First-principles data

tetragonal (P42/nmc) HfO2 with Y on 12.5% of the cation sites and compensating vacancies on 3.12% of the O sites, with the dopants clustered on neighbouring sites, stress-free, Hf28Y4O62 cell | GGA-PBEsol (remark: the tetragonal cell has distorted in this method) | pseudocubic long-axis length: 5.165 Å